Simulation summary

With LAK on r²SCAN geometries, we obtain for an O atom (bonded to 2 In, 1 Ga and 1 Zn at 1.88 to 2.32 Å) in amorphous InGaZnO4 quenched at 3 K/ps (defect-free, quenched sample 4) (remark: such values missed their lab check; a learned potential made the glass; the sign means little, as η is near 1) a ¹⁷O quadrupole coupling C_Q (eQV_zz/h) of -3.07 MHz.